Crystal; Space group; System; Method; Result; experiment
LaAlO3; I4/mcm, #140; -; DFT-PBE; "density 6.381 g/cm³; mean distance to the nearest neighbour 2.042 Å; lattice constant a 5.387 Å; lattice constant c 7.672 Å; shortest distance from Al to another atom 1.918 Å"; LaAlO3 (pseudocubic perovskite, R-3c): density = 6.51 g/cm³ (single crystal, 298 K)
Au2In3Ag; R3m; -; DFT-PBEsol; "density 10.49 g/cm³; mean distance to the nearest neighbour 2.755 Å; lattice constant a 4.556 Å; lattice constant c 22.35 Å; mean distance from the Ag site to its 4 nearest neighbours 2.817 Å"; -
VHfCN; P4/mmm, #123; -; DFT-PBEsol; "density 10.16 g/cm³; mean distance to the nearest neighbour 2.140 Å; lattice constant a 3.123 Å; lattice constant c 4.281 Å; mean distance from the V site to its 6 nearest neighbours 2.186 Å"; -
TiVO4; I-4m2, #119; F222 before optimization; DFT-PBEsol; "density 4.128 g/cm³; mean distance to the nearest neighbour 1.908 Å; lattice constant a 3.740 Å; lattice constant c 9.363 Å; shortest distance from V to another atom 1.900 Å"; -
SnZn3O4; P3m1, #156; -; DFT-PBE; "density 5.663 g/cm³; mean distance to the nearest neighbour 2.036 Å; lattice constant a 3.334 Å; lattice constant c 11.54 Å; mean distance from the Sn site to its 4 nearest neighbours 2.353 Å"; -
B3 MgO; -; -; DFT (r2SCAN); "density 2.827 g/cm³; mean distance to the nearest neighbour 1.974 Å; lattice constant a 4.558 Å; shortest distance from Mg to another atom 1.974 Å"; MgO (Fm-3m): density = 3.581 g/cm³
WPtSe4; Pmn21; -; rev-vdW-DF2; "density 9.023 g/cm³; mean distance to the nearest neighbour 2.514 Å; lattice constant a 3.472 Å; lattice constant b 6.055 Å; lattice constant c 12.16 Å; mean distance from the Pt site to its 6 nearest neighbours 2.599 Å"; -
CrVCN; R3m, #160; -; DFT-PBE; "density 6.044 g/cm³; mean distance to the nearest neighbour 2.034 Å; lattice constant a 2.946 Å; lattice constant c 14.14 Å; mean distance from the V site to its 6 nearest neighbours 2.073 Å"; -